crystal  space group  case  method  remark  result
Ni2Pt3Fe  No. 65  -  PBEsol  without LO-TO splitting  top optical phonon 239 cm-1
Zn4SeTe2S  No. 8  +1.6% axial strain in the [001] direction  SG4  -  calculated smallest direct gap 0.830 eV
stannite-type CuMn2InSe4  I-42m  +1% uniaxial strain along [110]  r2SCAN  -  volume 24.8 Å³/atom
Zr2AlKO6  No. 47  -  SevenNet-l3i5+D3(BJ) (machine-learned potential)  -  shear modulus (Hill average) 36.42 GPa; Young's modulus (Hill average) 101.1 GPa; Poisson's ratio (Hill average) 0.387; longitudinal speed of sound in a polycrystal 7.128 km/s; transverse speed of sound in a polycrystal 3.056 km/s; elastic Debye temperature 420.0 K